DFT results

ZrF adsorbed on Si-terminated ZrSi2(021) (axes c < a < b); rev-vdW-DF2; shortest bond from adsorbate Zr to surface Si: 2.65 Å; shortest bond from adsorbate Zr to surface Zr: 3.14 Å; Zr-F bond length within the adsorbate: 1.92 Å